Simulation summary

Calculations on CH3CH2O adsorbed on the Ru(0001) surface at an ethylbenzene precoverage of 1.3 nm⁻² (1.59 nm² cell, PhEt: ethylbenzene) with r2SCAN+rVV10//rev-vdW-DF2 (remark: the same calculation in rev-vdW-DF2 missed its lab check on clean surfaces; the clean surface's cell may differ in width) yield a change in adsorption energy from the clean surface (positive if weaker) of 0.22 eV.
With rev-vdW-DF2, we obtain for MoCp(CO)2(NO) adsorbed on Mo(110) precovered with 11.4 H per nm² (cell cross-section 1.75 nm^2) (remark: this method missed its lab check on clean surfaces; an adsorbed state may be short-lived; it may split as it lands) a change in adsorption energy from the clean surface (positive if weaker) of 0.81 eV.
With RPBE//rev-vdW-DF2, we obtain for N2H4 on acac-precovered Rh(111) (1.9 acac/nm²) (1.57 nm² cell, acac: acetylacetonate) (remark: the same calculation in rev-vdW-DF2 missed its lab check on clean surfaces; the clean surface's cell may differ in width) a change in adsorption energy from the clean surface (positive if weaker) of -0.18 eV.